DFT results

Within DFT (PBEsol), VTiRh6 (P4/mmm) is found to have a lowest q = 0 optical phonon frequency ν_opt (minus sign if imaginary) of 117.3 1/cm, an e-ph resistivity at 300 K (I ∥ ab) of 9.757 μΩ cm, a phonon-limited resistivity along the c axis at 300 K of 9.908 μΩ cm, an electron-phonon coupling parameter of 0.291 and an average distance an electron travels between collisions at 300 K of 9.604 nm.
ScAuPtZn (F-43m) was studied in HSE06 hybrid DFT, where its lowest q = 0 optical phonon frequency ν_opt (minus sign if imaginary) equals 66.37 1/cm.
WMoO6 (R3m) was studied in HSE06 hybrid DFT, where its lowest q = 0 optical phonon frequency ν_opt (minus sign if imaginary) equals 27.60 1/cm.
Ba2HfS2Se2 (I4/mmm) (+2.4% (001) biaxial strain, out-of-plane dimension fixed) was studied in HSE06 hybrid DFT, where its lowest q = 0 optical phonon frequency ν_opt (minus sign if imaginary) equals 48.69 1/cm.
Within DFT (PBEsol), L12 Fe3Ga (Pm-3m) (+4.5% shear strain between [001] and [110]) is found to have a lowest q = 0 optical phonon frequency ν_opt (minus sign if imaginary) of 189.9 1/cm.
Within r2SCAN meta-GGA, CoNiAl2 (P4/mmm) is found to have a lowest q = 0 optical phonon frequency ν_opt (minus sign if imaginary) of 184.1 1/cm.
Within DFT (PBEsol), In5As2Sb3 (R3m) (under biaxial strain of +0.75% in the (11-20) plane) is found to have a lowest q = 0 optical phonon frequency ν_opt (minus sign if imaginary) of 25.43 1/cm.
Mg2NiSi (P6_3/mmc) was studied in MACE-MPA-0 (machine-learned potential), where its lowest q = 0 optical phonon frequency ν_opt (minus sign if imaginary) equals 115.0 1/cm.
Within r2SCAN meta-GGA, CsNaZnS2 (I-4m2) is found to have a lowest q = 0 optical phonon frequency ν_opt (minus sign if imaginary) of 51.79 1/cm, a mean clamped-ion dielectric constant of 4.235, a n∞ (orientational average) of 2.058 and a birefringence Δn (ne − no) of -0.148.
Within rVV10, NbPtS3Se (P3m1) is found to have a lowest q = 0 optical phonon frequency ν_opt (minus sign if imaginary) of 30.80 1/cm.
Within DFT (PBEsol), CsBe4P3 (P4/mmm) is found to have a lowest q = 0 optical phonon frequency ν_opt (minus sign if imaginary) of 73.73 1/cm.
KRbTl2O2 (Cm) was studied in r2SCAN+D3(BJ), where its lowest q = 0 optical phonon frequency ν_opt (minus sign if imaginary) equals 52.51 1/cm, its mean clamped-ion dielectric constant equals 4.613 and its n∞ (orientational average) equals 2.148.
CdHgSe2 (Cm) (-1.5% biaxial strain in the (001) plane) was studied in PET-MAD-S 1.6+D3(BJ) (machine-learned potential), where its lowest q = 0 optical phonon frequency ν_opt (minus sign if imaginary) equals 20.05 1/cm.
PbCdSSe (C2/m) was studied in DFT-LDA, where its lowest q = 0 optical phonon frequency ν_opt (minus sign if imaginary) equals 52.92 1/cm.
Ti6IrBi (Pm-3) (under biaxial strain of +1.5% in the (001) plane) was studied in DFT (PBEsol), where its lowest q = 0 optical phonon frequency ν_opt (minus sign if imaginary) equals 90.34 1/cm.
SrAl3Si (I4mm) was studied in DFT (PBEsol), where its lowest q = 0 optical phonon frequency ν_opt (minus sign if imaginary) equals 107.8 1/cm, its e-ph resistivity at 300 K (I ∥ ab) equals 14.54 μΩ cm, its phonon-limited resistivity along the c axis at 300 K equals 47.17 μΩ cm, its electron-phonon coupling parameter equals 0.429 and its average distance an electron travels between collisions at 300 K equals 8.381 nm.
Within BEEF-vdW, γ-gallium selenide (+1.6% [11-20] uniaxial strain) (remark: doubtful: the differences between the cells may be largely numerical noise or rounding) is found to have a lowest q = 0 optical phonon frequency ν_opt (minus sign if imaginary) of 47.13 1/cm.
Within r2SCAN+D3(BJ), YHAt2 (P6_3/mmc) is found to have a lowest q = 0 optical phonon frequency ν_opt (minus sign if imaginary) of 12.24 1/cm.
Within r2SCAN meta-GGA, SnSiO4 (Cmmm) (at 5 GPa) is found to have a lowest q = 0 optical phonon frequency ν_opt (minus sign if imaginary) of 136.5 1/cm, a lattice thermal conductivity at 300 K, averaged over x, y and z of 36.30 W/m·K and an isotopically pure lattice thermal conductivity κ_pure at 300 K, averaged over x, y and z of 37.98 W/m·K.
V2Zn5Fe (C222) was studied in r2SCAN meta-GGA, where its lowest q = 0 optical phonon frequency ν_opt (minus sign if imaginary) equals 72.27 1/cm.
Within r2SCAN meta-GGA, TiMnRhSi (F-43m) is found to have a lowest q = 0 optical phonon frequency ν_opt (minus sign if imaginary) of 272.0 1/cm.
VPt (P4/mmm) (+4.5% biaxial strain in the (100) plane) was studied in r2SCAN meta-GGA, where its lowest q = 0 optical phonon frequency ν_opt (minus sign if imaginary) equals 124.3 1/cm.
Z-phase TaCrN (P4/nmm) (+0.5% biaxial strain in the (100) plane) was studied in MACE-MPA-0 (machine-learned potential), where its lowest q = 0 optical phonon frequency ν_opt (minus sign if imaginary) equals 74.16 1/cm.
Ga2NP (Pmn21) was studied in r2SCAN meta-GGA, where its lowest q = 0 optical phonon frequency ν_opt (minus sign if imaginary) equals 77.73 1/cm.
Within DFT (PBEsol), KNaAsH (P3m1) is found to have a lowest q = 0 optical phonon frequency ν_opt (minus sign if imaginary) of 60.42 1/cm.
Within r2SCAN meta-GGA, GeSiC (P3m1) (-3% uniaxial strain along [0001]) is found to have a lowest q = 0 optical phonon frequency ν_opt (minus sign if imaginary) of 88.70 1/cm.
La2PdCu (Fm-3m) was studied in HSE06 hybrid DFT, where its lowest q = 0 optical phonon frequency ν_opt (minus sign if imaginary) equals 41.74 1/cm.
Within MACE-MPA-0 (machine-learned potential), FeAgO4 (I-4) (on the lattice of RuAgO4) is found to have a lowest q = 0 optical phonon frequency ν_opt (minus sign if imaginary) of 37.95 1/cm.
Zr3S4Se2 (C2/m) was studied in r2SCAN+D3(BJ), where its lowest q = 0 optical phonon frequency ν_opt (minus sign if imaginary) equals 59.44 1/cm.
Within PET-MAD-S 1.6 (machine-learned potential), TaRhPt (P63/mmc) is found to have a lowest q = 0 optical phonon frequency ν_opt (minus sign if imaginary) of 67.59 1/cm.
Within HSE06 hybrid DFT, L11 PtCu (R-3m) (+3% biaxial strain in the (11-20) plane) is found to have a lowest q = 0 optical phonon frequency ν_opt (minus sign if imaginary) of 88.13 1/cm.
Within r2SCAN meta-GGA, ZnSe (zinc selenide) (R3m) (under biaxial strain of -1% in the (0001) plane) is found to have a lowest q = 0 optical phonon frequency ν_opt (minus sign if imaginary) of 43.95 1/cm.